crystal & symmetry & method & remark & result \\
\hline
Sr$_3$H$_5$At & Cmcm & r2SCAN meta-GGA & - & CBM effective mass 0.58 m0 \\
Ba$_3$HfTa$_4$O$_{15}$ & Pc & r2SCAN meta-GGA & - & energy above the convex hull 5 meV per atom; crystal binding energy relative to isolated atoms 7.14 eV/atom; ρ$_{calc}$ 7.98 g/cm3; energy of formation including the spin-orbit interaction -3.356 eV/atom \\
Mg$_2$NbRh$_2$ & Cmmm & r2SCAN meta-GGA & - & first-neighbor distance r(Nb–Rh) 2.71 angstrom; first-neighbor distance r(Mg–Rh) 2.72 angstrom \\
FeAl & Cm & r2SCAN meta-GGA & - & plasma energy 2.42 eV; root-mean-square Fermi velocity 2.85 ×10⁵ m/s; product of resistivity and mean free path 25.8 ×10⁻¹⁶ Ω m²; ω$_p$,min 1.56 eV; plasma frequency along the direction where it is highest 3.23 eV; ρλ along the most favorable axis 15.4 ×10⁻¹⁶ Ω m² \\
BaLaF$_5$ & P4/mmm & r2SCAN meta-GGA & - & bulk modulus B$_0$ 85 GPa \\
KAuCl₂ & No. 166 & r²SCAN+rVV10 & - & CBM effective mass 0.69 m0 \\
PbPaVO5 & C2/c & r2SCAN meta-GGA & - & CBM effective mass 2.00 m0 \\
CuV$_2$S$_4$ & F-43m & r2SCAN meta-GGA & - & magnetization 0.29 T \\
EuMnOSe & Cmc2$_1$ & r2SCAN meta-GGA & - & Eu-site V$_{zz}$ -14.9 ×10²¹ V/m²; EFG asymmetry (Eu) 0.75; Eu quadrupolar coupling constant C$_Q$ (absolute value) 325 MHz; position of the highest-frequency peak in the europium NQR spectrum 89.6 MHz; Mn-site V$_{zz}$ -8.20 ×10²¹ V/m²; EFG asymmetry (Mn) 0.32 \\
Ga2MoO6 & P42/mnm & r²SCAN shifted to the HSE06 gap & - & n(0) 2.40; ion-clamped dielectric constant 5.76; refractive index n (λ = 589 nm) 2.55; double refraction at long wavelengths 0.148; refractive-index anisotropy at 589 nm 0.150; optical absorption edge at 1 μm⁻¹ (direct transitions only) 2.87 eV \\
MnCo$_4$Zn$_2$ & Cmmm & r2SCAN meta-GGA & - & 3d-projected local density of states at the Fermi level per eV per manganese atom 0.37; 3d-projected local density of states at the Fermi level per eV per cobalt atom 0.86; 3d-projected local density of states at the Fermi level per eV per zinc atom 0.012 \\
β-Zn$_2$P$_2$O$_7$ & - & r2SCAN meta-GGA & elastically unstable & single-crystal elastic constant C46 -24.1 GPa \\
Ni$_8$RhSe$_8$ & Fm-3m & r2SCAN meta-GGA & - & number of 3d electrons per nickel atom in filled states 8.8; DOS-weighted average of E − E$_F$ over occupied Ni 3d states -2.30 eV; number of 4d electrons per rhodium atom in filled states 8.1; DOS-weighted average of E − E$_F$ over occupied Rh 4d states -3.15 eV; number of 4p electrons per selenium atom in filled states 4.5; DOS-weighted average of E − E$_F$ over occupied Se 4p states -4.89 eV \\
Rh2IrGe4 & C2/m & r2SCAN meta-GGA & - & Rh-site V$_{zz}$ 5.69 ×10²¹ V/m²; EFG asymmetry (Rh) 0.63 \\
Li3Pd & Fm-3m & r2SCAN meta-GGA & - & single-crystal elastic constant C11 43.2 GPa; single-crystal elastic constant C12 35.2 GPa; single-crystal elastic constant C44 30.2 GPa \\
W2FeRh9 & P4/mmm & r2SCAN meta-GGA & - & DOS at E$_F$ with SOC 0.56 per eV per atom; cohesion energy calculated with SO coupling 5.81 eV/atom \\
Ba$_4$InSn$_3$ & Pmm2 & r2SCAN meta-GGA & - & interband ε$_2$ averaged over 800–2500 nm 8.9 \\
Zr$_4$CSb$_2$As & P-3m1 & r2SCAN meta-GGA & - & N(E$_F$) 0.49 per eV per atom \\
In$_2$Te$_2$S & Imm2 & r²SCAN+rVV10 shifted to the HSE06 gap & - & n$_a$(589 nm) 3.28; index of refraction for b-polarized light (589 nm) 3.38; n$_c$(589 nm) 3.24 \\
Ce$_2$NCl$_2$F & Ibam & r²SCAN+U & - & energy above the convex hull 0.0 meV per atom; ρ$_{calc}$ 5.36 g/cm3 \\
AgScP2O7 & C2 & HSE06 hybrid DFT & - & theoretical E$_g$ (direct) 5.36 eV; bandgap calculated with spin–orbit coupling (SOC) 4.93 eV \\
K$_3$MoF$_7$ & Cm & r²SCAN+U & - & T$_C$ 0.19 K; mean-field ordering temperature 0.33 K; Curie-Weiss temperature θ$_{CW}$ 0.33 K; bandwidth of spin-wave excitations 0.18 meV \\
MgTi2FeIr2Ga2 & P-4m2 & r2SCAN meta-GGA & - & 3d-projected local density of states at the Fermi level per eV per titanium atom 0.51; 3d-projected local density of states at the Fermi level per eV per iron atom 1.37; 5d-projected local density of states at the Fermi level per eV per iridium atom 0.28; 4s-projected local density of states at the Fermi level per eV per gallium atom 0.025; 4p-projected local density of states at the Fermi level per eV per gallium atom 0.19 \\
IrHBr$_4$ & C2/c & r²SCAN+rVV10 & - & m$_h$* at 11° from [10−1] 1.6 m0; m$_h$* at 6° from [101] 9.9 m0; hole mass along the b-axis 14 m0 \\